formula, space group, method, net spin moment [μB/atom]
Cs2LuGaO4, No. 36, r2SCANh, 0.0
niobium disulphide, No. 194, r2SCAN+rVV10, 0.0